DFT results

According to rev-vdW-DF2, MnS2 (P63mc) (spins 90° spiral) has a nearest-neighbor distance averaged over all atoms of 2.322 Å. At the PBEsol level, GdOH (R-3m) shows a lowest optical-branch frequency at the BZ center (negative for an imaginary mode) of 97.30 cm-1. According to PET-MAD-S 1.6 (machine-learned potential), Ge3Si3C2 (Pm) ((001) in-plane biaxial strain of +0.5%) has a total energy per atom referenced to zero strain of 0.606 meV/atom and an average in-plane stress (σ_xx + σ_yy)/2 (tensile > 0) of 1.196 GPa. At the BLYP level, BaLaTi2O6 (P4/mmm) (at a pressure of 15 GPa) shows a N(E) within ~0.2 eV of E_F of 0.249 states/eV per atom. At the LDA level, Ti2TaOs (P4/mmm) (remark: doubtful: it includes the strain energy of another functional's geometry) shows a heat of formation of -0.33 eV atom⁻¹. At the PET-OMat-S (machine-learned potential) level, PuIn2 (Cmmm) (ε_biax = +2.25% in the (100) plane, all other strains zero) (remark: not the ground state) shows a total energy per atom referenced to zero strain of 7.669 meV/atom and an average in-plane stress (σ_xx + σ_yy)/2 (tensile > 0) of 2.014 GPa. According to DD-r2SCANH, carbon disulfide (CS2) (Cmce) has a computed electronic band gap of 5.85 eV. According to PBEsol, MgHfRh4Zn2 (P4/mmm) (67% unlike-species pairs, P4/mmm ordering) has a V/N of 14.3 Å³/atom. According to TPSSh, Mg5HgSTe5 (Pmm2) (at the lattice parameters of Cd5HgSTe5) has a computed electronic band gap of 1.92 eV. At the PBEsol level, Cs2ThCl6 (Fm-3m) shows a ν_H of 0.292, a polycrystalline longitudinal sound velocity of 2.011 km/s, a transverse sound velocity v_t of the polycrystalline aggregate of 1.089 km/s and an elastic Debye temperature θ_D of 111.8 K. According to PET-OMat-S (machine-learned potential), Zn2SeTe (R3m) (25% unlike-species pairs, R3m ordering) has a V/N of 26.6 Å³/atom. According to PBEsol, InAlW2O8 (P-3m1) has a refractive index at a wavelength of 193 nm of 2.047, a directionally averaged long-wavelength refractive index of 1.869 and an optical birefringence (extraordinary minus ordinary) of -0.068.